Computed values

Within MS-PBEl, tetragonal Rh8InGaAl6 (space group I4/mmm) (remark: doubtful: it includes the strain energy of another functional's geometry) is found to have a formation energy of -1.01 eV per atom.

Within HSE, Ga replacing Al (Ga_Al) in monoclinic Ba2CaPt7Al2 (space group C2/m) (substituted fraction x = 1/6) is found to have a substitution energy of 0.62 eV.

the tetragonal TaPd(100) surface (space group P4/nmm) (4.9 Å thin film) was studied in WC, where its density of states within about 0.2 eV of the Fermi level equals 0.933 states/eV per atom.

monoclinic Nb2TaMo5W (space group Cm) was studied in r2SCAN+D3(BJ) (remark: doubtful: it includes the strain energy of another functional's geometry), where its energy of mixing from Nb2TaW6 and Nb2TaMo6 in the C2/m structure equals -4.075 meV/atom.

Hf replacing Nb (Hf_Nb) in L12 NbRu3 (substituted fraction x = 1/8) was studied in AM05, where its density of states within about 0.4 eV of the Fermi level equals 1.151 states/eV per atom.

Within GGA-PBEsol, WFe3Si2 (space group P4/mmm) is found to have a reflectance at 589 nm of 54.39 % and a refractive index at 193 nm of 2.396.

monoclinic TaPtSi (space group P21/m) was studied in GGA-PBEsol, where its calculated band gap equals 0.00 eV.

the orthorhombic Ag2S3(010) surface (space group Fdd2) (12.3 Å thin film) was studied in PBEsol+D3, where its electron affinity equals 3.98 eV.

the trigonal CaBe2P2(11-20) surface (space group P-3m1) (9.3 Å thin film) was studied in HSE, where its electron affinity equals 2.60 eV.

A neutral Au-on-La antisite (Au_La) in tetragonal La2Rh3AuGa4 (space group P-4m2) (30-atom cell, μi = μi(pure element)) was studied in SevenNet-0 (machine-learned potential), where its formation energy equals 3.06 eV.

Within r²SCAN, the monoclinic Mg2V3O8(100) surface (space group C2/m) (14.6 Å thin film) is found to have a largest spin moment on one atom of 0.874 μB.

Within DFT-LDA, the rhombohedral ordered MgSe0.5Te0.5(11-20) surface (space group R-3m) (6.0 Å thin film) is found to have a surface energy of 0.91 J/m².

Within r2SCAN+rVV10, the hexagonal Ni2SnSb(11-20) surface (space group P-6m2) (3.9 Å thin film) is found to have a calculated band gap of 0.00 eV.

Within SCAN+rVV10, a neutral Ba vacancy in BaGa2O4 (space group Ama2) (42-atom cell) is found to have a net spin moment of the cell of 2 μB and a largest spin moment on one atom of 0.650 μB.

the rhombohedral MgCd2Hg2Te5(11-20) surface (space group R3m) (9.2 Å thin film) was studied in HSE, where its surface energy equals 0.21 J/m².

rhombohedral Rh3Ga2S2 (space group R-3m) was studied in rev-vdW-DF2, where its volume equals 16.3 Å³ per atom.

Within SCAN, the monoclinic MgSiPAs(010) surface (space group Cc) (12.4 Å thin film) is found to have an ionization energy of 5.50 eV.

Within HSE, the tetragonal RuPd2NiGe2(100) surface (space group P42/nmc) (7.3 Å thin film) is found to have a calculated band gap of 0.00 eV.

Within mBEEF, Cd substituting for Nb in delta′-NbN (space group P63/mmc) (1 in 18) is found to have a density of states within about 0.4 eV of the Fermi level of 0.266 states/eV per atom.

Within MACE-MPA-0 (machine-learned potential), tetragonal ScZn2Ga2 (space group I4/mmm) is found to have a formation energy of -0.31 eV per atom.

Within HSE, As substituting for Al in double perovskite Sr2AlTaO6 (space group Fm-3m) (1 in 4) (remark: doubtful) is found to have a calculated widest gap near the Fermi level of 2.757 eV.

The (001) surface of Ba2Au (space group Fd-3m) (9.9 Å film) was studied in r2SCAN+SOC, where its work function equals 2.43 eV.

Within HLE16, Sb replacing Te (Sb_Te) in monoclinic NaInSeTe (space group Cc) (substituted fraction x = 1/8) is found to have a net spin moment of the cell of 0.978 μB and a largest spin moment on one atom of 0.415 μB.

Within GGA-PBEsol, the (100) surface of TiAl3N4 (space group I4/mmm) (4.1 Å film) is found to have a density of states within about 0.2 eV of the Fermi level of 0.619 states/eV per atom.